a regular Ge-Ge bond with added 2 H near the interface of GeO2 on Ge(001), 1.1 Å into the Ge from interface 1 by DFT-r2SCAN (remark: one site in one model; this method missed its lab check) → Ge-H bond length, charge state 0 1.526 Å, Ge-H stretch harmonic vibrational frequency in the 0 charge state 2145 cm^-1, anharmonic Ge–H stretch-mode frequency at charge state 0 2078 cm^-1, harmonic Ge–D stretching frequency, charge state 0 1528 cm^-1, anharmonic Ge-D stretch wavenumber at charge state 0 1494 cm^-1